{"compound": "AuAsTe", "space_group": "Pnma, No. 62", "system": "(110) slab, film thickness 8.5 Å", "method": "mBEEF", "electronic density of states near the Fermi level (within about 0.2 eV) [states/eV per atom]": 0.417}
{"compound": "SrAu2ZnGa", "space_group": "I-4m2, No. 119", "method": "r²SCAN", "unit cell dimension a [Å]": 4.369, "lattice parameter c [Å]": 11.29, "ρ_calc [g/cm3]": 9.508, "average nearest-neighbour interatomic distance [Å]": 2.763, "shortest interatomic distance [Å]": 2.605}
{"compound": "AuCu2Zn", "space_group": "Pmmm, No. 47", "system": "(110) slab, film thickness 4.4 Å", "method": "PET-OMat-S (machine-learned potential)", "surface formation energy [J m-2]": 0.93}
{"compound": "Pd6Ge2As", "space_group": "P-62m, No. 189", "method": "rMS-RPBEl", "remark": "doubtful: it includes the strain energy of another functional's geometry", "formation energy from the elements [eV atom⁻¹]": -0.55}